Calculated properties

La4AgSe2S (space group P2/m) by r²SCAN+rVV10 => imaginary part of the interband dielectric function at 0.5 eV 42, imaginary part of the interband dielectric function at 0.75 eV 31, imaginary part of the interband dielectric function at 1 eV 30, imaginary part of the interband dielectric function at 1.25 eV 20, imaginary part of the interband dielectric function at 1.5 eV 12, imaginary part of the interband dielectric function at 2 eV 3.6
Mg2UO2(PO4)2 (space group C2/m) by r²SCAN shifted to the HSE06 gap => direct absorption edge (α = 1 μm⁻¹) 4.17 eV, calculated onset–gap separation (E$_{onset}$ − E$_{gap}$) 0.32 eV, direct absorption edge (α = 10 μm⁻¹) 4.63 eV, direct contribution to the absorption coefficient at 589 nm 0.00 per μm, ideal solar conversion efficiency of a 0.5 micron thick PV cell without phonon-assisted absorption 0.0 %